Calculated properties

transition-state theory on HSE06-D3(BJ)//r²SCAN+rVV10 gives the reaction O-[C3H9Si]* + MoCp2H2 → O-MoH(C5H5)2* + [C3H9Si]H (MoCp2H2 = bis(cyclopentadienyl)dihydridomolybdenum) at a full inhibitor layer of (dimethylamino)trimethylsilane (bound by SiMe3(NMe2) + H* → SiC3H9* + C2H7N; 2.8 per nm²), less one molecule per cell, on amorphous SiO₂ surface bearing 4.1 OH groups per nm² (in-plane cell area 1.45 nm², pressure of the gas 10 Pa) (remark: not checked against measurements; from a constrained structure, not a true saddle; one patch of a glass that a learned potential made; the slab has a lower form; with estimated vibrations) a log10 of the net rate per site in s⁻¹, ignoring competing reactions (150 °C) of -32.3, a log10 of the net rate per site in s⁻¹, ignoring competing reactions (250 °C) of -26.2 and a log10 of the net rate per site in s⁻¹, ignoring competing reactions (350 °C) of -22.1. HSE06 on r²SCAN geometries (VASP) predicts that Se solute atom at an Ge lattice site, coherent TB on (111), in Ge in No. 227 (net charge 0 e) (remark: not checked against measurements) has a segregation energy (on the site nearest the fault plane, negative if bound) of -0.091 eV and a segregation energy (on the lowest site near the fault, negative if bound) of -0.195 eV. r2SCAN gives an O atom (bonded to 2 In, 1 Ga and 1 Zn; 3.70 Å from the defect) at interstitial H (charge +1; as a hydroxyl; nearest metals Ga at 2.3 Å, Ga at 2.7 Å, Zn at 2.7 Å, In at 2.8 Å and Zn at 3.0 Å) in a-InGaZnO₄ obtained at a quenching rate of 270 K ps⁻¹ (remark: not checked against measurements; a learned potential made the glass; without the cell's charged background, about 0.2 eV higher per unit of positive charge; with the core hole its sign may differ) an initial-state O 1s binding-energy shift (relative to its element's mean in the defect-free film) of 0.88 eV and an initial-state O 1s binding-energy shift (relative to the same atom without the defect) of 0.22 eV. HSE06 on r²SCAN+rVV10 geometries gives titanium-doped Hf₀.₅Zr₀.₅O₂, antipolar orthorhombic phase (Pbca), dopant concentration 6.25% of cation sites (film constrained in plane to the (001) net of the polar phase, biaxially strained by +3%, own lowest-energy orientation, alloy modeled by one Hf₁₅Zr₁₅Ti₂O₆₄ SQS) (remark: not checked against measurements) a calculated band gap (counting any defect levels) of 4.52 eV. HISS predicts that an Si2=N• dangling bond near the Si₄O₅N₂/Si(001) interface (4.5 Å deep in amorphous Si₄O₅N₂ measured from interface 2, Fermi level at the VBM of Si, H₂ molecules as reservoir) (remark: one site in one model; not checked against measurements) has a formation energy from the H-passivated site (charge 0) of 2.79 eV and a formation energy from the H-passivated site (charge -1) of 2.74 eV. HSE06 (partly with r²SCAN force constants) + T-matrix and Boltzmann transport predicts that As_{Mg} in MgO (1×10²⁰ cm⁻³ of defects in the +3 charge state, neglecting phonon-carrier scattering) (remark: the same calculation in r2SCAN missed its lab check on dopants that give free carriers; the defect's scattering is probably a little low) has a mean phonon-defect scattering rate from the force-constant change alone (2 THz) of 0.76 ns⁻¹, a mean phonon-defect scattering rate from the force-constant change alone (3 THz) of 3.2 ns⁻¹, a mean phonon-defect scattering rate from the force-constant change alone (4 THz) of 8.4 ns⁻¹, a mean phonon-defect scattering rate from the force-constant change alone (6 THz) of 97 ns⁻¹, a mean phonon-defect scattering rate from the force-constant change alone (8 THz) of 120 ns⁻¹ and a mean phonon-defect scattering rate from the force-constant change alone (12 THz) of 200 ns⁻¹. r²SCAN+rVV10 gives a parallel-plate capacitor of wurtzite-type AlN(0001) with both Ir(111) plates grounded (8 cation layers, mismatch taken up by straining the fcc Ir, abrupt interfaces, no domain walls, layers counted from the electrode the polarization points away from) (remark: not checked against measurements) an out-of-plane polar cation-anion offset in cation plane 1 of 0.54 Å, an out-of-plane polar cation-anion offset in cation plane 2 of 0.59 Å, an out-of-plane polar cation-anion offset in cation plane 3 of 0.59 Å, an out-of-plane polar cation-anion offset in cation plane 4 of 0.59 Å, an out-of-plane polar cation-anion offset in cation plane 5 of 0.59 Å and an out-of-plane polar cation-anion offset in cation plane 6 of 0.59 Å. RPBE//rev-vdW-DF2 gives the reaction SiBrCH3* → CH3* + SiBr* on Si-terminated tetragonal MoSi2(112) (remark: not checked against measurements; the surface itself rearranges) a reaction energy (each species adsorbed separately) of -0.24 eV. r²SCAN-D4//ωB97X-D3(BJ) predicts that gaseous Pd(allyl)F (name: (allyl)fluoropalladium) (remark: not checked against measurements) has a vertical ionization energy of 9.01 eV, an adiabatic ionization energy of 8.74 eV, a vertical electron affinity of 0.75 eV, an adiabatic electron affinity of 1.20 eV and an anion vertical detachment energy of 1.54 eV. r²SCAN with half a core hole predicts that an O atom (neighbours In at 2.04 Å (which has 4 O), In at 2.06 Å (5 O), In at 2.09 Å (5 O); 2.54 Å from the defect) at an O vacancy (charge 0; the missing O was bonded to 2 In and 1 Ga; nearest metals Ga at 1.6 Å, In at 2.2 Å, In at 2.6 Å, Ga at 3.0 Å and In at 3.6 Å) in amorphous indium-gallium oxide (3:1 In:Ga) (smeared by 1 eV, energy axis anchored to the peak position measured for ZnO) (remark: not checked against measurements; a learned potential made the glass) has a peak cross-section of the O K-edge absorption (1st of 2 peaks) of 1.29 Mb and a peak cross-section of the O K-edge absorption (2nd of 2 peaks) of 0.81 Mb. B2GP-PLYP-D3(BJ)//ωB97X-D3(BJ) gives the gas-phase dissociation AlCpCl → AlCl + Cp (remark: not checked against measurements) a bond dissociation energy at 0 K of 1.60 eV. r2SCAN gives O-vacancy defect in a-In-Ga-Zn-O of metal composition In:Ga:Zn = 4:2:3 (atomic) (averaged over samples) (remark: a learned potential made the glass; not checked against measurements; the RPA puts such levels lower in energy) a transition level below conduction band (+2/0, between each charge's most stable site) of -0.45 eV. ωB97M-V//ωB97X-D3(BJ) gives the gas-phase dissociative electron attachment e⁻ + BCl2I → BClI + Cl⁻ (remark: not checked against measurements) a thermochemical threshold energy at 0 K of 1.52 eV. ωB97M-V//ωB97X-D3(BJ) gives gaseous TaHCl2 (name: dichlorohydridotantalum) a Ta 5d share of the orbital emptied by vertical ionization of 93 % and a root-mean-square radius of the orbital emptied by vertical ionization of 1.3 Å. PBEsol (partly with r²SCAN force constants) + T-matrix and Boltzmann transport gives Zr_{C} in diamond (C) (charge state q = 0) (remark: the same calculation in r2SCAN missed its lab check; from a small supercell, whose images affect the defect strongly) a threshold defect concentration (lowering the lattice thermal conductivity at 300 K by 10%) of 9.7e+17 cm⁻³ and a threshold defect concentration (lowering the lattice thermal conductivity at 300 K by 50%) of 1.5e+19 cm⁻³. scalar-relativistic r²SCAN gives an isolated system of one neutral yttrium atom and one neutral platinum atom (lowest electronic state obtained, classical binary collision, repulsive part of the potential only, energy in the centre-of-mass frame) (remark: not checked against measurements) a momentum-transfer cross section (at 100 eV) of 4.93 Å², a momentum-transfer cross section (at 300 eV) of 3.31 Å², a momentum-transfer cross section (at 1000 eV) of 1.95 Å² and a momentum-transfer cross section (at 3000 eV) of 1.08 Å². HSE06 predicts that Sn_{Si} in beta-SiC has an only stable charge of 0.00 e. rev-vdW-DF2//r²SCAN+rVV10 predicts that the removal of one surface atom as AlBr3(g) on Al(110) slab, initially bare, with Br surface coverage of 4.4 atoms per square nanometre (simulation cell with a 0.90 nm² cross-section parallel to the surface) (remark: not checked against measurements; an upper bound) has a removal energy (at the easiest site found, with any ligands taken from the surface) of 1.75 eV. RPBE//rev-vdW-DF2 gives the surface reaction CHCHCHCHC(ads) + O(ads) → CHCCHCHC(ads) + OH(ads) on Ru(101̄1) (remark: not checked against measurements) a reaction energy (each species adsorbed separately) of 0.50 eV. r²SCAN+rVV10 predicts that an individual platinum adatom on the surface of monolayer 1T-HfS₂ (surface reaction allowed) (remark: this method missed its lab check; it reacts with the surface, and a lower structure may well be missing) has a binding energy against the free atom (positive if bound) of 4.63 eV. r²SCAN+rVV10 with HSE06 band edges predicts that Er_{Mo} in molybdenite (MoS₂) in No. 194 (optimal growth conditions for doping, Er at -5.88 eV and Mo at -2.92 eV on a chemical-potential scale where the pure elements are 0) (remark: the guest's 4f shell is frozen; not checked against measurements) has a formation energy with Fermi level at valence band top (charge 0) of 3.71 eV, a formation energy with Fermi level at valence band top (charge -1) of 3.88 eV, a formation energy with Fermi level at valence band top (charge -2) of 4.79 eV and a formation energy with Fermi level in mid gap of 3.14 eV. CCSD(T)//ωB97X-D3(BJ) predicts that the gas-phase dissociative electron attachment e⁻ + AlMe(PH3) → Al(PH3) + CH3⁻ (remark: not checked against measurements) has a thermochemical threshold energy at 0 K of 2.81 eV. r²SCAN+rVV10 gives a free-standing HfO₂ slab (parent phase: tetragonal P42/nmc, orientation: (110), cation layers: 6) (reference cell for hkl: 3.6 × 3.6 × 5.2 Å, adsorbate loading per face: 2 H₂O per 26 Å²) (remark: not checked against measurements; it may have no barrier to the lower form; the bare film was held to its symmetry; sensitive to the arrangement of H; only metastable) a change in ionisation energy from the bare film (from the bulk band edge, mean of both faces) of -2.35 eV. LAK on r²SCAN geometries predicts that InP (F-43m) at 6.25% Te occupancy of the P site (1.2×10²¹ Te atoms per cm³) (ordered doping with neutral centers, lattice parameters constrained to undoped r2SCAN+rVV10 values, excluding spin-orbit coupling) (remark: not checked against measurements) has a dopant scattering potential for electrons (rms matrix element times cell volume, between states 1.07 Å⁻¹ apart and 0.81 eV from the band edge) of 16 eV Å³.